First-principles data

Q: What does PBE+D3(BJ) give for lithium formate monohydrate (LiCH3O3) (-1.5% biaxial strain in the (001) plane, other dimensions held) (remark: doubtful)?
A: The conduction-band effective mass is 2.89 m_0.

Q: What does AM05 give for PtMnSb (space group I-4m2) (remark: not the ground state)?
A: The total magnetic moment per atom is 0.00 μB per atom.
When PtMnSb (C1b, F-43m) is measured, the saturation moment per atom is 1.38 μB.

Q: What does r2SCAN give for B2 AlNi (space group Pm-3m)?
A: The a-axis lattice constant is 2.862 angstrom, the crystal density is 6.072 g/cc, the ⟨d_NN⟩ is 2.478 angstrom, the distance from aluminum to the closest atom in its first coordination shell is 2.478 angstrom and the distance from Al to its farthest first-shell neighbor is 2.478 angstrom.
In the lab, it shows a = 2.86 Å (CsCl type) and a density of 5.9 g/cm³ (298 K).

Q: What does PBE give for Cu2SSe (space group P3m1)?
A: The a-axis lattice constant is 3.888 angstrom, the lattice constant c is 17.12 angstrom, the crystal density is 5.292 g/cc, the ⟨d_NN⟩ is 2.309 angstrom, the distance from sulfur to the closest atom in its first coordination shell is 2.251 angstrom and the distance from S to its farthest first-shell neighbor is 2.385 angstrom.

Q: What does PBE give for SnGe3 (space group C2/m)?
A: The crystal density is 5.211 g/cc, the ⟨d_NN⟩ is 2.543 angstrom, the a-axis lattice constant is 8.472 angstrom, the unit-cell parameter b is 8.477 angstrom, the lattice constant c is 7.309 angstrom and the β angle of the conventional unit cell is 125.2 degrees.

Task: estimate the PBEsol result for SnSi4C5 (space group I-4).
Answer: elastic stiffness coefficient c13 129.3 GPa, elastic stiffness coefficient c33 349.9 GPa, elastic stiffness coefficient c44 207.8 GPa, ν (Hill average) 0.187, H_V (empirical estimate) 24.15 GPa and longitudinal sound velocity v_l (polycrystalline) 9.839 km/s

Q: What does PBEsol give for MoNbSe4 (space group P-6m2)?
A: The electronic DOS in a window of about ±0.2 eV centered on the Fermi energy is 0.482 states/eV per atom.

Task: estimate the PW91 result for Si4GeC3 (space group P-43m) (-1% uniaxial strain along [111]).
Answer: ΔE vs. the undeformed cell 1.242 meV per atom and uniaxial normal stress (compression negative) -3.049 GPa

Q: What does r2SCAN give for Zr3HfO8 (space group Amm2)?
A: The calculated direct gap E_g,dir is 4.813 eV.

Q: What does PBE give for SnSiO4 (space group P21) (-0.8% biaxial strain in the (100) plane)?
A: The volume is 18.1 Å3/atom.

Q: What does optB88-vdW give for tetrataenite (FeNi) (+1.5% uniaxial strain along [100], other dimensions held)?
A: The electronic DOS in a window of about ±0.2 eV centered on the Fermi energy is 0.640 states/eV per atom, the Fermi velocity averaged over the Fermi surface is 4.682 10⁵ m/s, the spin polarisation of the electronic states near the Fermi level is -46.56 %, the largest local spin magnetic moment μ_spin is 2.592 μB, the ΔE vs. the undeformed cell is 2.958 meV per atom and the uniaxial normal stress (compression negative) is 4.842 GPa.
In experiments on unstrained Fe0.5Ni0.5 (alloy, Fm-3m), the ordered moment is 2.54 μB (single crystal, for Fe, 300 K, disordered, neutron scattering).

Task: estimate the SCAN result for AlB2-type HfB2 (space group P6/mmm).
Answer: calculated band gap E_g 0.00 eV
Measurements on HfB2 (P6/mmm) find a band gap of 0 eV (a metal, no gap).